{"formula": "zircon (ZrSiO4)", "case": "point defect H_i, net spin 1 μB at charge 0 and 0 μB at charge -1, in a metastable form at charge 0", "xc": "r²SCAN + one-dimensional multiphonon theory with HSE06 coupling", "remark": "one charge is never the lowest (negative U); one vibration describes it poorly; such values missed their lab check badly, and real capture can be far faster", "electron capture cross-section σn at room temperature via direct multiphonon emission, defect charge q = 0 before capture [cm²]": 4.8e-15}
{"formula": "monoclinic hafnium oxide", "sg": "P21/c, #14", "case": "C_O-Sr_Hf pair, charge +2, on the O site with 3 Hf at 2.04 to 2.14 Å", "xc": "r2SCAN", "QTAIM charge of a single O atom 3.2 Å away from the defect centre [e]": -1.34, "average Bader charge of 2 O atoms 3.3 Å from the defect center [e]": -1.33, "QTAIM charge of a single Hf atom 3.3 Å away from the defect centre [e]": 2.60, "Bader charge of one O atom 3.4 Å from the defect center (lower value of the 2 types at that distance) [e]": -1.38, "Bader charge on a single O atom at 3.4 Å from the defect centre, the higher of 2 distinct values there [e]": -1.30, "QTAIM charge of a single O atom 3.6 Å away from the defect centre [e]": -1.34}
{"formula": "interstitial Si in the Pd(111) subsurface", "case": "1.7 Si atoms/nm², most stable site 2.15 to 4.3 Å deep", "xc": "rev-vdW-DF2", "remark": "metastable, as a structure with a displaced host atom lies lower", "vibrational wavenumber of Si in the frozen host (lowest of its three modes) [1/cm]": 398, "Si local vibrational mode (LVM) frequency, middle of three, host frozen [1/cm]": 398, "highest of the three Si normal-mode frequencies in a rigid host [1/cm]": 457}
{"formula": "the sublimation Zn4(C5H9O)4(Et)4(s) → Zn4(C5H9O)4(Et)4(g) (C5H9O has SMILES [O-]CC1CCC1)", "case": "molecular crystal, space group I41/a, 2 formula units per primitive cell", "xc": "rev-vdW-DF2", "remark": "this method missed its lab check on differences between like compounds; probably too high, as the crystal has no thermal expansion or disorder", "entropy change on sublimation at 298 K and 1 bar [J/(mol K)]": 327}
{"formula": "buckled-dimer Si0.5Ge0.5(100)p(2×2) surface without adsorbates", "case": "surface Ge atom (bonded to H and 3 Si; 0.4 Å below the adsorbate-free surface's top heavy atom) beside reacted HBr (split into Br (on Si) and H (on Ge)), coverage 0.82 per nm²", "xc": "r²SCAN on r²SCAN+rVV10 geometries", "remark": "one random arrangement of the alloy; other products may be lower", "Bader effective charge of germanium in the ground state [e]": 0.09, "atoms-in-molecules (AIM) charge on Ge with the core vacancy present and its charge counted [e]": -0.53}
{"formula": "dissociation of adsorbed Mo(NH3)(CO)4 into adsorbed Mo(NH2)(CO)4 and H on Mo/N-terminated β-Mo2N(001)", "xc": "harmonic transition-state theory on RPBE//rev-vdW-DF2", "log10 k_fwd (s⁻¹) at 200 °C": 2.0, "log10 k_fwd (s⁻¹) at 300 °C": 3.8, "log10 k_fwd (s⁻¹) at 400 °C": 5.0}
{"formula": "2H-MoSe2", "sg": "P63/mmc", "case": "Gd on Mo's site", "xc": "DD-RSH-CAM", "nearest-neighbour Gd–Se distance, charge state 0 [angstrom]": 2.73, "off-center distance of the Gd dopant, charge state 0 [angstrom]": 0.00, "nearest-neighbour Gd–Se distance, charge state -1 [angstrom]": 2.73, "off-center distance of the Gd dopant, charge state -1 [angstrom]": 0.02, "nearest-neighbour Gd–Se distance, charge state -2 [angstrom]": 2.72, "off-center distance of the Gd dopant, charge state -2 [angstrom]": 0.03}
{"formula": "Cu substituting for Ru at the metastable form of the coincidence interface of RuAl(110) with O-terminated α-quartz SiO2(0001)", "case": "substituting for Ru 0.7 Å from the interface plane, one solute atom per 1.26 nm², matched at 10:6 surface cells, rotated by 0°, SiO2 strained by 1.1% and -1%", "xc": "r2SCAN", "remark": "not checked against measurements; an idealized interface, with no sites tried inside the SiO2; the partner has distorted; the clean interface may be only metastable; the host has moments that may be an artifact; the interface was relaxed in a higher electronic state", "segregation energy from substitutional solution in the RuAl bulk (negative when the solute is bound) [eV]": -0.25}